First-principles data

| crystal | space group | system | experiment | theory | remark | result |
|---|---|---|---|---|---|---|
| Zr<sub>2</sub>HfN<sub>3</sub> | C2/m, monoclinic | (010) surface, 9.6 Å film | - | optB88-vdW | - | work function 3.38 eV |
| ordered LiCl<sub>0.75</sub>Br<sub>0.25</sub> | C2/m, monoclinic | - | - | DFT (PBEsol) | - | lattice constant a 12.08 Å; lattice constant b 3.645 Å; lattice constant c 6.321 Å; density 2.594 g/cm³; mean distance to the nearest neighbour 2.527 Å; β of the conventional cell 100.0 ° |
| ordered Mg<sub>0.4</sub>Cd<sub>0.2</sub>Zn<sub>0.4</sub>S | R3m, rhombohedral | - | - | DFT (PBEsol) | - | lattice constant a 3.928 Å; lattice constant c 48.45 Å; density 3.478 g/cm³; mean distance to the nearest neighbour 2.377 Å; shortest distance between two atoms 2.315 Å |
| ordered AlP<sub>0.25</sub>As<sub>0.75</sub> | Pmm2, orthorhombic | - | - | DFT (PBE) | - | density 3.306 g/cm³; mean distance to the nearest neighbour 2.436 Å; lattice constant a 4.014 Å; lattice constant b 8.031 Å; lattice constant c 5.666 Å; mean distance from Al to its 4 nearest neighbours 2.457 Å |
| WTiO<sub>5</sub> | Pmn2<sub>1</sub>, orthorhombic | (100) surface, 5.7 Å film | - | DFT (PBE) | - | surface energy 0.57 J/m2 |
| Al<sub>4</sub>ZnPd | R-3m, rhombohedral | In<sub>Zn</sub>, 1 in 4 | - | DFT (PBEsol) | - | substitution energy 0.70 eV |
| Ni<sub>5</sub>PtFeMn | Immm, orthorhombic | Au<sub>Pt</sub>, 1 in 4 | - | DFT (PBEsol) | - | density of states within about 0.4 eV of the Fermi level 0.851 states/eV per atom; spin polarisation near the Fermi level -27.48 %; net spin moment of the cell 38.17 μB; largest spin moment on one atom 3.208 μB |
| 3R-CuLaO<sub>2</sub> | - | (11-20) surface, 5.8 Å film | - | HSE06 hybrid DFT | - | electron affinity 1.32 eV |
| NiMnTe<sub>2</sub> | P-3m1, trigonal | (10-10) surface, 14.1 Å film | - | DFT (PBE) | - | surface energy 0.39 J/m2 |
| MoNi | P4/nmm | (110) surface, 11.1 Å film | - | DFT (PBE) | - | theoretical band gap 0.00 eV |
| VNbSnS<sub>6</sub> | Cm, monoclinic | nanosheet, 1 layer | - | HSE06 hybrid DFT | - | largest spin moment on one atom 1.482 μB |
| SnAg<sub>2</sub>BaSe<sub>4</sub> | I222, orthorhombic | (010) surface, 3.9 Å film | - | r2SCAN+rVV10 | - | ionization energy 5.92 eV |
| In<sub>2</sub>Ni | I4/mcm, tetragonal | (101) surface, 10.5 Å film | - | DFT (PBE) | - | work function 4.17 eV |
| chalcopyrite CdGeAs<sub>2</sub> | - | (110) surface, 12.6 Å film | - | r2SCAN+D3(BJ)-ATM | - | ionization energy 5.23 eV |
| CoTiSi | Pnma, orthorhombic | (100) surface, 12.2 Å film | - | DFT (PBE) | - | work function 4.80 eV |
| Co<sub>3</sub>Pd<sub>2</sub>Fe<sub>4</sub>Ni<sub>3</sub> | P321, trigonal | - | - | PET-OMat-S (machine-learned potential) | - | volume 11.4 Å³/atom |
| In3AlP4 | P3m1 | (11-20) surface, 6.1 Å film | - | DFT (PBEsol) | - | electron affinity 4.38 eV |
| VTiGe<sub>2</sub>Si<sub>2</sub> | F222, orthorhombic | - | - | PET-MAD-S 1.6 (machine-learned potential) | - | lowest optical phonon at the zone centre (negative if imaginary) 131.6 cm⁻¹ |
| TaN | - | slab model of the (10-10) surface, about 8 Å thick, with Mo for the outermost Ta | - | DFT (PBEsol) | - | net magnetic moment 0.11 μB/atom |
| 3R-MoTe2 | R3m | sheet, 1 layer | - | DFT-LDA | - | cleavage energy 0.24 J/m2 |
| hexagonal La<sub>2</sub>O<sub>2</sub>S | - | (11-20) surface, 8.0 Å film | - | PBE+D3(BJ) | - | theoretical band gap 2.56 eV |
| ordered FeSe<sub>0.75</sub>S<sub>0.25</sub> | - | nanosheet | - | DFT-LDA | doubtful: the cell and its end members may not have kept one structure | energy of mixing from FeS and FeSe as such sheets -4.941 meV/atom |
| β-brass (ZnCu) | Pm-3m, cubic | (110) surface, 8.4 Å film | - | MACE-MPA-0 (machine-learned potential) | - | surface energy 1.02 J/m2 |
| β-Ga2O3 | C2/m | (100) surface, 6.0 Å film | bulk Ga2O3 (β, C2/m): optical gap = 4.7 eV (single crystal, (100) face, UV transmission) | HSE06@PBE | - | theoretical band gap 3.92 eV |
| La3BiAl4O12 | Im-3m | - | - | MACE-MPA-0 (machine-learned potential) | doubtful: the cell and its end members may not have kept one structure | energy of mixing from LaAlO3 and BiAlO3 in the Pm-3m structure 4.424 meV/atom |
| SnSiO4 | P21 | - | - | DFT (PBEsol) | - | mean distance from Sn to its 4 nearest neighbours 2.010 Å |
| ordered Ta<sub>0.5</sub>Nb<sub>0.5</sub>WS<sub>2</sub>Se<sub>2</sub> | P-6m2, hexagonal | - | - | DFT-LDA | doubtful: it includes the strain energy of another functional's geometry | formation energy -0.93 eV/atom |
| ordered BaSnHf<sub>0.5</sub>Zr<sub>1.5</sub>O<sub>6</sub> | Cm, monoclinic | - | - | MACE-MPA-0+D3(BJ) (machine-learned potential) | - | shear modulus (Hill average) 67.50 GPa; Young's modulus (Hill average) 175.0 GPa; highest zone-centre vibration of the computed cell 766.8 cm⁻¹; energy of mixing from BaSnZr2O6 and BaSnHf2O6 in the Pmm2 structure 0.391 meV/atom; Poisson's ratio (Hill average) 0.296; longitudinal speed of sound in a polycrystal 6.028 km/s |
| In2GaSbAs2 | P3m1 | neutral Ga vacancy (next to 1 As and 3 Sb), 48-atom cell, from the pure elements | - | BLYP | doubtful: it includes the strain energy of another functional's geometry | formation energy 1.64 eV |
| Al4AsP3 | P-43m | - | - | DFT (PBE) | - | mean electron effective mass 0.30 m_e |
| AlRu | - | slab model of the (110) surface, about 11 Å thick, with Ti for the outermost Al | - | DFT (PBE) | - | work function 4.70 eV |
| ordered Ga<sub>0.5</sub>Al<sub>0.5</sub>As | Cm, monoclinic | - | - | PET-OMAD-S (machine-learned potential) | - | bulk modulus 65 GPa |